amorphous SiO2 surface with an OH density of 4.1 nm⁻², reaction O-H* + Ru(chd)(CO)3 → O-Ru(CO)3(chd·H)* (Ru(chd)(CO)3 = tricarbonyl(1,3-cyclohexadiene)ruthenium) at a full inhibitor layer of bis(dimethylamino)dimethylsilane (bound by SiMe2(NMe2)2 + H* → SiC4H12N* + C2H7N; 2.1 per nm²), simulation cell cross-section 1.45 nm² by optB88-vdW//r²SCAN+rVV10 (remark: not checked against measurements; from a constrained structure, not a true saddle; one patch of a glass that a learned potential made; the slab has a lower form) -> transition-state level, with the zero of energy at the separated reactants 3.55 eV, activation barrier relative to the adsorbed state 4.54 eV, ΔETS = ETS(with inhibitor) − ETS(without inhibitor), best site on each surface 3.89 eV